Simulation summary

compound	space group	system	method	remark	result
InMg₂Ru(0001)	P6₃/mmc	8.3 Å film	PBEsol+DMFT	-	largest lasting moment of a d shell in the paramagnet 0.114 μB; largest instantaneous moment of a d shell 1.366 μB; mass enhancement of the quasiparticles 1.140
corundum-type O₃V₂	R3̄c	-	PBEsol+DMFT	-	largest lasting moment of a d shell in the paramagnet 1.640 μB; largest instantaneous moment of a d shell 2.065 μB; mass enhancement of the quasiparticles 4.968
Ni₃Pt₄W₂	C2/m	-	PBEsol+DMFT	-	largest lasting moment of a d shell in the paramagnet 0.085 μB; largest instantaneous moment of a d shell 1.039 μB; mass enhancement of the quasiparticles 1.189
FePd₅	-	(010) film, about 11 Å thick, with Pt for the outermost Pd	PBEsol+DMFT	-	largest lasting moment of a d shell in the paramagnet 2.961 μB; largest instantaneous moment of a d shell 3.085 μB
AsCoNb(010)	Pnma	3.7 Å film	PBEsol+DMFT	-	largest lasting moment of a d shell in the paramagnet 0.140 μB; largest instantaneous moment of a d shell 1.742 μB
Ta2VO6	P42/mnm	Ti substituting for V, 1 in 4	PBEsol+DMFT	not the ground state	largest lasting moment of a d shell in the paramagnet 2.890 μB; largest instantaneous moment of a d shell 2.991 μB
FeNi2GeO6	R3	neutral Fe vacancy, 40-atom cell	PBEsol+DMFT	-	largest lasting moment of a d shell in the paramagnet 4.690 μB; largest instantaneous moment of a d shell 4.722 μB
MnS₄Se₂Ta₂	P3m1	substitutional zirconium on the tantalum site (site 1 of 2), 1 in 8	PBEsol+DMFT	not the ground state	largest lasting moment of a d shell in the paramagnet 2.783 μB; largest instantaneous moment of a d shell 3.117 μB
CCo₄Ga₂Mn₂(101)	I4/mmm	4.2 Å film	PBEsol+DMFT	-	largest lasting moment of a d shell in the paramagnet 3.413 μB; largest instantaneous moment of a d shell 3.603 μB
BaFe2H6	-	(10-11) film, about 9 Å thick (on the ordered crystal's own axes), with Cl for the outermost H	PBEsol+DMFT	doubtful: the cells may differ in a second way, such as a distortion that only some of them made, so their differences needn't come from the stated change	largest lasting moment of a d shell in the paramagnet 2.468 μB; largest instantaneous moment of a d shell 2.640 μB
C40 CrSi2	P6222	-	PBEsol+DMFT	-	largest lasting moment of a d shell in the paramagnet 0.086 μB; largest instantaneous moment of a d shell 1.806 μB
AuNbPt(010)	Cmcm	14.9 Å film	PBEsol+DMFT	-	largest lasting moment of a d shell in the paramagnet 0.204 μB; largest instantaneous moment of a d shell 1.779 μB; mass enhancement of the quasiparticles 1.099
Ca₂H₆Ru(111)	Fm3̄m	4.1 Å film	PBEsol+DMFT	-	largest lasting moment of a d shell in the paramagnet 0.000 μB; largest instantaneous moment of a d shell 1.188 μB
LuFe2	P63/mmc	neutral Fe vacancy (site 1 of 2), 36-atom cell	PBEsol+DMFT	-	largest lasting moment of a d shell in the paramagnet 1.179 μB; largest instantaneous moment of a d shell 2.103 μB
SrMnP	P4/nmm	Cr substituting for Mn, 1 in 8	PBEsol+DMFT	-	largest lasting moment of a d shell in the paramagnet 2.295 μB; largest instantaneous moment of a d shell 2.817 μB
Co₅Ta	Cmmm	-	PBEsol+DMFT	-	largest lasting moment of a d shell in the paramagnet 0.557 μB; largest instantaneous moment of a d shell 1.540 μB; mass enhancement of the quasiparticles 1.820